TiSi$_{2}$ (No. 63), self-supporting film (orientation (001), thickness 0.53 nm), 3 atomic layers by DFT-r2SCAN -> electronic density of states at the Fermi energy, N(E$_{F}$) 0.424 states/(eV atom)
TiC (Fm-3m), randomly placed Ti vacancies, 2.9 per 100 lattice sites, or 6% of the Ti sites by DFT-PBEsol -> electronic density of states at the Fermi energy, N(E$_{F}$) 0.27 states/(eV atom)
NiSi (No. 62), self-supporting film (orientation (100), thickness 3.07 nm), 48 atomic layers, both faces Si-terminated and cut 0.87 Å above the next Ni layer by RPBE on rescaled r2SCAN geometries -> electronic density of states at the Fermi energy, N(E$_{F}$) 0.353 states/(eV atom)
Ir (No. 225), free-standing [110] NW (diameter 0.63 nm), 6 atoms per repeat by PBEsol on rescaled r2SCAN geometries (remark: the relaxation wasn't fully converged; functionals differ widely on its moments) -> electronic density of states at the Fermi energy, N(E$_{F}$) 2.27 states/(eV atom)
RuAl (No. 221), C atoms dispersed at random in the lattice interstices, 2.8 per 100 lattice sites by LDA on PBEsol geometries -> electronic density of states at the Fermi energy, N(E$_{F}$) 0.70 states/(eV atom)
NiAl (No. 221), self-supporting film (orientation (100), thickness 0.72 nm), 5 atomic layers, both faces Al-terminated, with 6.1 F atoms/nm² adsorbed in an ordered layer on the top face by RPBE on rescaled r2SCAN geometries -> density of states at the Fermi energy per conductor atom 0.458 states/(eV atom)
Mo3Al (Pm-3n), free-standing 0.75 nm thick (111) film, 11 atomic layers, both faces Al-terminated by DFT-r2SCAN -> electronic density of states at the Fermi energy, N(E$_{F}$) 0.616 states/(eV atom)
LuSi (Cmcm), randomly placed Lu vacancies, 6.2 per 100 lattice sites, or 12% of the Lu sites by LDA on PBEsol geometries -> electronic density of states at the Fermi energy, N(E$_{F}$) 0.49 states/(eV atom)
Rh (No. 225), C atoms dispersed at random in the lattice interstices, 2.9 per 100 lattice sites by DFT-PBEsol -> electronic density of states at the Fermi energy, N(E$_{F}$) 1.3 states/(eV atom)
Al$_{3}$Ti (No. 139), self-supporting film (orientation (112), thickness 0.46 nm), D022 structure, 2 atomic layers by PBEsol on rescaled r2SCAN geometries (remark: functionals differ widely on its moments) -> electronic density of states at the Fermi energy, N(E$_{F}$) 0.354 states/(eV atom)
Ag (No. 225), self-supporting film (orientation (111), thickness 0.47 nm), 2 atomic layers by DFT-r2SCAN -> electronic density of states at the Fermi energy, N(E$_{F}$) 0.279 states/(eV atom)
MoP (No. 187), self-supporting film (orientation (10-10), thickness 1.12 nm), 8 atomic layers, unlike faces with the top one P-terminated by RPBE on rescaled r2SCAN geometries -> electronic density of states at the Fermi energy, N(E$_{F}$) 0.749 states/(eV atom)
Al$_{3}$Sc (No. 221), H atoms dispersed at random in the lattice interstices, 12.0 per 100 lattice sites, begun on the site that a DFT search chose by r2SCAN on PBEsol geometries (remark: the interstitials may not be on their most stable site) -> electronic density of states at the Fermi energy, N(E$_{F}$) 0.30 states/(eV atom)
CaSi$_{2}$ (No. 166), random distribution of Ca on the Si sublattice, 6.1 per 100 lattice sites, or 9% of the Si sites by DFT-PBEsol (remark: the lattice partly rebuilt itself on relaxing; a cell changed shape, which a film might not allow) -> electronic density of states at the Fermi energy, N(E$_{F}$) 0.28 states/(eV atom)
Cu3Al (Pmmn), randomly placed Cu vacancies, 6.2 per 100 lattice sites, or 8% of the Cu sites by r2SCAN on PBEsol geometries (remark: a cell changed shape, which a film might not allow) -> electronic density of states at the Fermi energy, N(E$_{F}$) 0.26 states/(eV atom)
CoAl (No. 221), self-supporting film (orientation (110), thickness 1.2 nm), 6 atomic layers, with 8.9 O atoms/nm² adsorbed in an ordered layer on the top face by r2SCAN on rescaled PBEsol geometries -> density of states at the Fermi energy per conductor atom 0.476 states/(eV atom)
W (No. 229), self-supporting film (orientation (100), thickness 1.75 nm), 11 atomic layers by DFT-r2SCAN -> electronic density of states at the Fermi energy, N(E$_{F}$) 0.655 states/(eV atom)
RhSi (No. 198), random distribution of Si on the Rh sublattice, 6.2 per 100 lattice sites, or 12% of the Rh sites by LDA on PBEsol geometries (remark: the lattice partly rebuilt itself on relaxing; a cell changed shape, which a film might not allow; not fully relaxed) -> electronic density of states at the Fermi energy, N(E$_{F}$) 0.32 states/(eV atom)
Mo (No. 229), self-supporting film (orientation (100), thickness 1.1 nm), 7 atomic layers by RPBE on rescaled r2SCAN geometries (remark: functionals differ widely on its moments) -> electronic density of states at the Fermi energy, N(E$_{F}$) 1.15 states/(eV atom)
Al (Fm-3m), free-standing 0.69 nm thick (111) film, 3 atomic layers, with 7.3 Cl atoms/nm² adsorbed in an ordered layer on the top face by PBEsol on rescaled r2SCAN geometries (remark: partly reconstructed from the ideal cut) -> density of states at the Fermi energy per conductor atom 0.469 states/(eV atom)
TaN (No. 225), random distribution of C on the N sublattice, 2.9 per 100 lattice sites, or 6% of the N sites by r2SCAN on PBEsol geometries (remark: the perfect host distorts too) -> electronic density of states at the Fermi energy, N(E$_{F}$) 0.27 states/(eV atom)
Cu (No. 225), self-supporting film (orientation (111), thickness 3.92 nm), 19 atomic layers by RPBE on rescaled r2SCAN geometries -> electronic density of states at the Fermi energy, N(E$_{F}$) 0.315 states/(eV atom)
MoSi2 (I4/mmm), antisite disorder, long-range order parameter 0.50, where 1 is ordered and 0 random by r2SCAN on PBEsol geometries (remark: run without spin, though such a defect may be magnetic; the lattice partly rebuilt itself on relaxing; a cell changed shape, which a film might not allow) -> electronic density of states at the Fermi energy, N(E$_{F}$) 0.34 states/(eV atom), energy per atom relative to the perfect crystal 0.456 eV atom⁻¹
CuAl$_{2}$ (No. 140), free-standing [110] NW (diameter 0.95 nm), 42 atoms per repeat, as Al28Cu14 by DFT-r2SCAN -> electronic density of states at the Fermi energy, N(E$_{F}$) 0.341 states/(eV atom)